a regular Si-N bond near the interface of nitrided SiO2 on the polar faces of 4H-SiC, 0.3 Å into the amorphous SiO2 from interface 1, the Si face, (0001), of 4H-SiC against nitrided SiO2, total charge 0, reaction: among the atoms of Si-N + HCl, a step that breaks Si-C and Cl-H and forms Si-Cl, Si-C and N-H by r2SCAN+rVV10 (remark: one path at one site in one model; not checked against measurements) -> energy of the reaction-path end point relative to the neutral site and HCl at infinite separation 0.00 eV